When a (010)-oriented surface of InGa4PAs4 [Imm2, No. 44] (d_slab = 6.0 Å) is calculated with hybrid DFT (HSE06), the computed band gap is 0.7 eV.
When BiMnSe3 (bismuth manganese selenide) [P21/m, No. 11] is calculated with HISS, the magnetic moment is 0.8 μB per atom.
When intermetallic ThHg3 [P63/mmc, No. 194] is calculated with hybrid DFT (HSE06), the density of states within about 0.4 eV of the Fermi level is 0.443 states/eV per atom.
When Fe substituting for Ni (12-fold site) in Ni4GeSi [P4mm] (1 in 16) is calculated with DFT (r2SCAN), the substitution energy is 1.4 eV.